{"compound": "corundum (Al2O3)", "system": "point defect Re_Al, charge -1, spin 1/2, about C1 symmetry, nucleus: Al with 6 O at 1.81 to 2.00 Å, 3.28 Å from the atom with the most spin", "method": "HSE06", "²⁷Al nuclear quadrupole coupling constant (NQCC) [MHz]": -4.06, "electric field gradient asymmetry parameter": 0.67, "spin-up minus spin-down electron count in the atom's Voronoi cell [electrons]": 0.003, "s contribution to the site's PAW-sphere spin magnetisation [electrons]": 0.001, "p-orbital spin population in the atom's PAW sphere [electrons]": 0.001, "d-projected spin magnetization within the atom's PAW sphere [electrons]": 0.001}
{"compound": "AlN", "system": "point defect Ni_Al, charge -1, spin 1, about Cs symmetry, nucleus: Al with 4 N at 1.85 to 1.92 Å, 3.06 Å from the atom with the most spin", "method": "r²SCAN on HSE06 geometries", "²⁷Al nuclear quadrupole coupling constant (NQCC) [MHz]": -4.53, "spin-up minus spin-down electron count in the atom's Voronoi cell [electrons]": 0.003}